DFT results

crystal; symmetry; case; functional; remark; Bader charge of the Ti atom in charge state +2 [e]; Bader charge of the Ti atom in charge state +1 [e]
Al7BN8; Cm; interstitial Ti, an ordered alloy; r2SCAN; the guest may have taken a host atom's site; 1.94; 1.71